Simulation summary

Q: What does DFT-PBEsol give for Zr6ON3 in R3, no. 146?
A: The density of states within about 0.4 eV of the Fermi level is 0.431 states/eV per atom and the energy of mixing from Zr3O2 and Zr3N2 in the R-3c structure is -15.26 meV/atom.

Task: estimate the DFT (LDA) result for a neutral C interstitial in Sc3O in P63/mcm (24-atom cell).
Answer: density of states within about 0.4 eV of the Fermi level 1.068 states/eV per atom

Task: estimate the DFT-PBEsol result for Ti_Cr (site 1 of 2) in Cr3Se4 in P-1, no. 2 (1 of 12 replaced).
Answer: density of states within about 0.4 eV of the Fermi level 0.547 states/eV per atom, spin polarisation near the Fermi level -10.64 %, net spin moment of the cell 1.643 μB and largest spin moment on one atom 2.761 μB

Q: What does AM05 give for Hf_Pd in kotulskite (palladium monotelluride) (1 of 16 replaced)?
A: The density of states within about 0.4 eV of the Fermi level is 0.553 states/eV per atom.

Task: estimate the SG4 result for MoSi in P4/nmm.
Answer: density of states within about 0.4 eV of the Fermi level 0.363 states/eV per atom

Q: What does OFR2 give for Be_Si in Y5Si3 in P6_3/mcm, no. 193 (1 of 18 replaced)?
A: The density of states within about 0.4 eV of the Fermi level is 0.655 states/eV per atom.

Q: What does DFT-HSE06 give for Ga_In (12-fold site) in BaPt4In6 in P-6m2, no. 187 (1 of 18 replaced)?
A: The density of states within about 0.4 eV of the Fermi level is 0.285 states/eV per atom.

Task: estimate the r²SCAN+D3(BJ)-ATM result for B substituting for C (site 2 of 3) in Nb8C3N5 in Amm2 (1 in 6).
Answer: density of states within about 0.4 eV of the Fermi level 0.461 states/eV per atom